Calculated properties

[DFT-r2SCAN] Mg3Pt2ZnGa3 in P-62m: E_form = -0.5 eV per atom
[DFT-r2SCAN] RbB2NbO6 in R-3: E_form = -2.7 eV per atom
[DFT-PBEsol] silver arsenide Ag3As11 in Cm: E_form = 0.1 eV per atom
[r²SCAN+rVV10] AgNCO in Cmcm (remark: doubtful: it includes the strain energy of another functional's geometry): E_form = 0.3 eV per atom
[DFT-HSE06] CuAl4InO8 in R3m: E_form = -2.4 eV per atom
[PET-MAD-S 1.6 (machine-learned potential)] Ta8Hg in I4/mmm: E_form = 0.0 eV per atom
[DFT-PBEsol] CsPS2 in R-3m: E_form = -0.4 eV per atom
[MACE-MPA-0 (machine-learned potential)] Pt3Se6S2 in P1: E_form = -0.2 eV per atom
[DFT-r2SCAN] calcium iridium arsenide Ca2Ir3As in R-3m: E_form = -0.6 eV per atom
[DFT-PBEsol] W2VSi6 in C222: E_form = -0.5 eV per atom
[PET-OMat-S (machine-learned potential)] indium gallium phosphide In3GaP4 in P-4m2: E_form = -0.3 eV per atom
[PET-OMat-S (machine-learned potential)] tantalum tungsten titanium carbide Ta2WTi2C5 in P3m1: E_form = -0.2 eV per atom
[TM] SrAgZnGa intermetallic in R3m (remark: doubtful: it includes the strain energy of another functional's geometry): E_form = -0.2 eV per atom
[DFT (LDA)] PtAg5 intermetallic in P4/mmm (remark: doubtful: it includes the strain energy of another functional's geometry): E_form = 0.0 eV per atom
[DFT-HSE06] cobalt palladium phosphide CoPdP in P4/nmm (remark: doubtful: it includes the strain energy of another functional's geometry): E_form = -0.5 eV per atom
[r²SCAN+rVV10] Pd2Te2IBr3 in Pm: E_form = -0.5 eV per atom
[DFT-HSE06] WNbMo4 intermetallic in P-3m1: E_form = -0.1 eV per atom
[TM] potassium thallium zinc fluoride KTlZn2F6 in Fm-3m: E_form = -2.4 eV per atom
[DFT-r2SCAN] KNaC2N2 in Pmc21: E_form = -0.3 eV per atom
[DFT-r2SCAN] HfTaAlC in P-6m2: E_form = -0.7 eV per atom
[DFT-HSE06] Mo3Ru intermetallic in Immm: E_form = 0.1 eV per atom
[DFT-r2SCAN] LiSrSb in P4/nmm: E_form = -1.1 eV per atom
[DFT-PBEsol] InAlS2 in C2/c: E_form = -0.8 eV per atom
[PET-OMat-S (machine-learned potential)] lanthanum titanium silicide LaTi2Si4 in I4/mmm: E_form = -0.5 eV per atom
[OFR2] zirconium titanium arsenide ZrTiAs2 in R-3m: E_form = -1.1 eV per atom
[DFT-r2SCAN] Ta3Mo4 in R3m: E_form = -0.1 eV per atom
[PET-OMat-S (machine-learned potential)] Zr2PdAl3 intermetallic in R-3m: E_form = -0.7 eV per atom
[DFT (LDA)] Fr2RhF5 in P4/mmm (remark: doubtful: it includes the strain energy of another functional's geometry): E_form = -2.4 eV per atom
[DFT-PBEsol] tantalum niobium carbide TaNb5C6 in P-6: E_form = -0.1 eV per atom
[RPA@r²SCAN] potassium tantalum niobium oxide K2TaNbO6 in Imm2: E_form = -2.8 eV per atom
[vdW-DF-C09] BiTlNa2I3Br3 in P1 (remark: doubtful: it includes the strain energy of another functional's geometry): E_form = -1.3 eV per atom
[DFT-PBEsol] TaMo5 intermetallic in Cmmm: E_form = -0.1 eV per atom